DFT results

| Compound | Symmetry | System | Method | Remark | Result |
|---|---|---|---|---|---|
| the reaction Rh(cyclo[C(CH2)CHCHCHCH])* → Rh* + cyclo[C(CH2)CHCHCHCH]* on Rh(211) | - | - | harmonic transition-state theory on optB88-vdW//rev-vdW-DF2 | the same calculation in rev-vdW-DF2 missed its lab check on barriers | log10 k_fwd (s⁻¹) at 200 °C 7.8; log10 k_fwd (s⁻¹) at 300 °C 8.7; log10 k_fwd (s⁻¹) at 400 °C 9.3; lg(k_rev/s⁻¹) at 300 °C, site-normalised, unit coverages 9.4 |
| copper | Fm-3m | close-packed ledge of type A, with a fourfold microfacet, on (111)-oriented surfaces, obtained from the unreconstructed stepped (335) surface with single-layer steps and 8.0 Å terraces | r²SCAN+rVV10 on rescaled PBEsol geometries | such dipoles came out smaller than the few measured ones | step dipole per period along the edge (positive values lower the work function) 0.136 D |
| monoclinic ZrO2 | P21/c | As on O's site, charge +1, on the O site with 3 Zr at 2.05 to 2.16 Å | r2SCAN meta-GGA | such values missed their lab check | O 1s BE(defective) − BE(pristine), initial state only, single atom, higher-valued of 2 kinds of site at 2.9 Å from the defect centre 0.16 eV; initial-state chemical shift of the oxygen 1s binding energy for one atom 3.3 Å from the centre of the defect, referenced to the perfect lattice 0.28 eV; initial-state chemical shift of the oxygen 1s binding energy for one atom 3.4 Å from the centre of the defect, referenced to the perfect lattice 0.23 eV; initial-state O 1s core-level binding-energy shift relative to the perfect crystal (single atom 3.5 Å from the defect center, lower value of the 2 inequivalent sites at that distance) 0.01 eV; O 1s BE(defective) − BE(pristine), initial state only, single atom, higher-valued of 2 kinds of site at 3.5 Å from the defect centre 0.41 eV; initial-state chemical shift of the oxygen 1s binding energy for one atom 4.4 Å from the centre of the defect, referenced to the perfect lattice 0.41 eV |
| Li3Al2 | R-3m | structure optimized with r2SCAN | r2SCAN meta-GGA | - | ballistic-limit conductance per cross-sectional area, current crossing the (0001) plane 0.405 ×10¹⁵ S/m²; ballistic-limit conductance per cross-sectional area, current crossing the (10-10) plane 0.452 ×10¹⁵ S/m²; ballistic-limit conductance per cross-sectional area, current crossing the (11-20) plane 0.444 ×10¹⁵ S/m²; ballistic-limit conductance per cross-sectional area, current crossing the (10-11) plane 0.439 ×10¹⁵ S/m² |
| substitutional nitrogen impurity (N_O) in amorphous InGaZnO4 | - | at an O site originally bonded to Ga at 1.93 Å, Zn at 1.95 Å, Ga at 1.97 Å, Fermi level at the conduction band minimum, against ½N2 and ½O2 | HISS | a learned potential made the glass; not checked against measurements, and a related check on crystals missed; one site in one model | E^f (q = -1) 3.90 eV |
| (100)-oriented TiO2/ZrO2 superlattice in the rutile structure | - | layers 1 and 3 cation planes thick, unstressed P2 cell, in the ideal rutile frame | DFT (PBEsol) | the same calculation in PBEsol on the r2SCAN+rVV10 structure missed its lab check | optical relative permittivity parallel to a 5.30; ε∞ along b 5.32; electronic (ion-clamped) permittivity along c 5.69 |
| bare CoSi2(111) slab whose topmost trilayer is Si–Co–Si | - | F atom (in C2F3O; bonded to C; one of 3 alike) of reacted CF3COOH (split into OH (on Co and Si) and C2F3O (on Co and Si)), at a coverage of 0.91/nm² | PBEsol ΔSCF on r²SCAN+rVV10 geometries | its lab check passed, but had no case like this; other products may be lower | Fermi-referenced F 1s XPS binding energy calibrated to a single measured peak 687.14 eV |
| a-Al2O3 with 7.2 F/nm² | - | reaction F* + SiMe3(NMe2) → NMe2* + SiMe3F (SiMe3(NMe2) = (dimethylamino)trimethylsilane), lateral cell area 1.11 nm², under 10 Pa of gas | transition-state theory on optB88-vdW//r²SCAN+rVV10 | not checked against measurements; one patch of a glass that a learned potential made; other bonds change too; the slab has a lower form | −kB d ln k_des/d(1/T) of the gaseous product at 250 °C 0.99 eV; log10 of the desorption rate constant of the gaseous product in s⁻¹ at 250 °C 7.1 |
| C | Fd-3m | Li on C's site, charge +1, 2 unpaired electrons, Li relaxed off the site | HSE06 hybrid DFT | from a small supercell, whose images affect the defect strongly | Li–C distance for the 3 nearest C atoms among the neighbors of Li and of its initial site 1.72 angstrom; d(Li–C) for the 4th closest C atom among the neighbours of Li and of its initial site 2.24 angstrom |
| Nb | Im-3m | free-standing 0.45 nm diameter [110] nanowire, 4 atoms per repeat, 300 K, current along the wire | r2SCAN meta-GGA | not checked against measurements; magnetic here, unlike the bulk, perhaps spuriously; another spin state competes | ballistic quantum conductance at ΔEF = -0.2 eV 1.86 G₀; ballistic quantum conductance at ΔEF = -0.1 eV 1.96 G₀; ballistic quantum conductance at ΔEF = +0.1 eV 1.96 G₀; ballistic quantum conductance at ΔEF = +0.2 eV 1.98 G₀ |
| methylated amorphous SiO2 (a model of SiOCH), with 2.8 Si-CH3 and 1.4 OH per nm² | - | reaction Ru(acac)2(CO)2 → Ru(acac)2(CO)* + CO (Ru(acac)2(CO)2 = bis(acetylacetonato)dicarbonylruthenium) at a full inhibitor layer of (dimethylamino)trimethylsilane (bound by SiMe3(NMe2) + H* → SiC3H9* + C2H7N; 0.7 per nm²), 1.45 nm² cell | r²SCAN+rVV10 | one patch of a glass that a learned potential made; the slab may have a lower form | Bader atomic charge of the O atom taking part in the reaction, at the transition state -1.68 e; Bader atomic charge of the Ru atom taking part in the reaction, at the transition state 1.38 e; Bader atomic charge of the C atom taking part in the reaction, at the transition state 1.21 e |
| the gas-phase dissociative electron attachment e⁻ + Ru(EtCp)2 → Ru(EtCp)⁻ + EtCp | - | - | B2GP-PLYP-D3(BJ)//ωB97X-D3(BJ) | not checked against measurements; a ground state's spin is unsure | thermochemical onset at 0 K 5.82 eV |